Simulation summary

## substitutional Ag on the Hf site in amorphous Hf41Si11N48, average over sites
PBEsol on r2SCAN geometries results
remark: not checked against measurements; a learned potential made the glass; some hops end in hardly any well; sites were chosen for an easy hop of the host's atom
migration barrier into a neighboring Hf vacancy: 0.30 eV